First-principles data

Formula	Symmetry	Case	Method	Remark	Result	experiment
TaNb4P5	Amm2	-	DFT-PBEsol	-	mean density of states in a window of roughly ±0.2 eV centred on EF 0.227 states/eV per atom	-
ordered In0.25Al0.75	P63/mmc	-	DFT-PBE	doubtful	mean density of states in a window of roughly ±0.2 eV centred on EF 0.383 states/eV per atom	-
CuNiZr	P-62m	-1.5% uniaxial strain along [1-100]	DFT-PBE	-	mean density of states in a window of roughly ±0.2 eV centred on EF 0.767 states/eV per atom; energy difference ΔE with respect to the unstrained lattice 0.972 meV/atom; σ (uniaxial, tension positive) -1.413 GPa	-
AuMgF3	Pm-3m	-	DFT (LDA)	-	mean density of states in a window of roughly ±0.2 eV centred on EF 0.729 states/eV per atom	-
NbHfGe4	F222	+3% biaxial strain in the (001) plane	DFT-PBE	-	mean density of states in a window of roughly ±0.2 eV centred on EF 0.332 states/eV per atom; energy difference ΔE with respect to the unstrained lattice 19.63 meV/atom; mean in-plane stress σ∥ (positive = tensile) 6.071 GPa	-
CuAl2	P-3m1	-	r²SCAN+rVV10	-	mean density of states in a window of roughly ±0.2 eV centred on EF 0.219 states/eV per atom; mean magnitude of the group velocity on the Fermi surface 10.85 10⁵ m/s	-
TiMoS4	Cmmm	-	DFT-r2SCAN	-	mean density of states in a window of roughly ±0.2 eV centred on EF 0.700 states/eV per atom	-
ordered Ta0.6Nb0.4C	C2/m	+2% biaxial strain in the (001) plane	DFT-PBEsol	-	mean density of states in a window of roughly ±0.2 eV centred on EF 0.336 states/eV per atom; energy difference ΔE with respect to the unstrained lattice 18.86 meV/atom; mean in-plane stress σ∥ (positive = tensile) 13.38 GPa	-
tetragonal tungsten silicide	-	+2.4% uniaxial strain along [110]	DFT-PBEsol	-	mean density of states in a window of roughly ±0.2 eV centred on EF 0.085 states/eV per atom; energy difference ΔE with respect to the unstrained lattice 10.74 meV/atom; σ (uniaxial, tension positive) 10.47 GPa	-
Zn3Mn	P63/mmc	-	DFT-PBEsol	-	mean density of states in a window of roughly ±0.2 eV centred on EF 0.424 states/eV per atom; spin polarization ratio near the Fermi energy -19.00 %; largest single-site spin moment (m_max) 2.999 μB	Zn3Mn (α): ordered moment 2.5 μB (for Mn, neutron diffraction)
rock-salt ScBi	Fm-3m	+1% uniaxial strain along [111], other dimensions held	DFT-PBEsol	-	mean density of states in a window of roughly ±0.2 eV centred on EF 0.199 states/eV per atom; mean magnitude of the group velocity on the Fermi surface 6.394 10⁵ m/s; energy difference ΔE with respect to the unstrained lattice 0.722 meV/atom; σ (uniaxial, tension positive) 0.935 GPa	-
Co2IrTiSi4	Pm	at 12 GPa	DFT-PBEsol	-	mean density of states in a window of roughly ±0.2 eV centred on EF 0.665 states/eV per atom	-
Ta2WNbP4	P3m1	-	DFT-PBE	-	mean density of states in a window of roughly ±0.2 eV centred on EF 0.296 states/eV per atom	-
TiSSe	-	free-standing 2D crystal	DFT-PBE	-	mean density of states in a window of roughly ±0.2 eV centred on EF 0.251 states/eV per atom	-
HgTlCl3	Pm-3m	-	TPSS	-	mean density of states in a window of roughly ±0.2 eV centred on EF 0.058 states/eV per atom	-
MoZrK2O6	P4/mmm	at 6 GPa	SCAN	-	mean density of states in a window of roughly ±0.2 eV centred on EF 0.107 states/eV per atom	-
InHfZrC	P-6m2	-	DFT-r2SCAN	-	mean density of states in a window of roughly ±0.2 eV centred on EF 0.250 states/eV per atom	-
InCa2LiO4	P4/mmm	-	PBE+rVV10L	-	mean density of states in a window of roughly ±0.2 eV centred on EF 0.118 states/eV per atom	-
PtFeMn	P3m1	-	DFT (LDA)	not the ground state	mean density of states in a window of roughly ±0.2 eV centred on EF 1.577 states/eV per atom; mean magnitude of the group velocity on the Fermi surface 2.124 10⁵ m/s; spin polarization ratio near the Fermi energy 8.28 %; largest single-site spin moment (m_max) 2.683 μB	-
HfTiC	R3m	-	DFT-PBE	-	mean density of states in a window of roughly ±0.2 eV centred on EF 0.617 states/eV per atom; mean magnitude of the group velocity on the Fermi surface 3.122 10⁵ m/s	-
delta-hafnium(III) nitride	-	+2.4% biaxial strain in the (001) plane	DFT-PBEsol	-	mean density of states in a window of roughly ±0.2 eV centred on EF 0.306 states/eV per atom; mean magnitude of the group velocity on the Fermi surface 10.65 10⁵ m/s; energy difference ΔE with respect to the unstrained lattice 25.84 meV/atom; mean in-plane stress σ∥ (positive = tensile) 14.70 GPa	-
fcc Ca	Fm-3m	at 2 GPa	DFT (LDA)	-	mean density of states in a window of roughly ±0.2 eV centred on EF 1.196 states/eV per atom	-
K	Im-3m	at 1 GPa	AM05	-	mean density of states in a window of roughly ±0.2 eV centred on EF 0.698 states/eV per atom; mean magnitude of the group velocity on the Fermi surface 8.354 10⁵ m/s; intraband plasma frequency ωp (isotropic average) 4.455 eV; direction-averaged resistivity scaling figure of merit (ρ0λ) 19.75 10⁻¹⁶ Ω m²	K (Im-3m) at ambient pressure: plasma energy 3.84 eV (300 K, extrapolated from infrared, Drude fit from infrared)
CaAl2Si2	P-3m1	+3% biaxial strain in the (0001) plane, other dimensions held	DFT-r2SCAN	-	mean density of states in a window of roughly ±0.2 eV centred on EF 0.108 states/eV per atom; energy difference ΔE with respect to the unstrained lattice 20.95 meV/atom; mean in-plane stress σ∥ (positive = tensile) 4.964 GPa	-
PdNiGe2	P21/m	+3% biaxial strain in the (010) plane	DFT-PBEsol	-	mean density of states in a window of roughly ±0.2 eV centred on EF 0.356 states/eV per atom; energy difference ΔE with respect to the unstrained lattice 7.294 meV/atom; mean in-plane stress σ∥ (positive = tensile) 2.406 GPa	-
LuGe2	Cmmm	-1% biaxial strain in the (100) plane	rev-vdW-DF2	doubtful: the cell isn't fully relaxed	mean density of states in a window of roughly ±0.2 eV centred on EF 0.361 states/eV per atom; energy difference ΔE with respect to the unstrained lattice 1.183 meV/atom; mean in-plane stress σ∥ (positive = tensile) -1.418 GPa	-
TaSn2Se6	P-3m1	-	optB88-vdW	-	mean density of states in a window of roughly ±0.2 eV centred on EF 0.305 states/eV per atom	-
AuCuMn2As2	P-4m2	-	DFT-PBEsol	-	mean density of states in a window of roughly ±0.2 eV centred on EF 0.482 states/eV per atom; spin polarization ratio near the Fermi energy -5.76 %; largest single-site spin moment (m_max) 3.305 μB	-
TiWGe2	Pmm2	-2.25% uniaxial strain along [001]	WC	-	mean density of states in a window of roughly ±0.2 eV centred on EF 0.436 states/eV per atom; mean magnitude of the group velocity on the Fermi surface 5.738 10⁵ m/s	-
cubic perovskite NbSrO3	-	+2.4% uniaxial strain along [111]	SCAN	doubtful	mean density of states in a window of roughly ±0.2 eV centred on EF 0.241 states/eV per atom	-
PbSiGe2	P-4m2	-	DFT-r2SCAN	doubtful	mean density of states in a window of roughly ±0.2 eV centred on EF 0.055 states/eV per atom	-
A7 elemental antimony	-	+1.2% uniaxial strain along [0001]	SCAN	doubtful: the k-mesh, or the interpolation on it, may be too coarse	mean density of states in a window of roughly ±0.2 eV centred on EF 0.077 states/eV per atom	-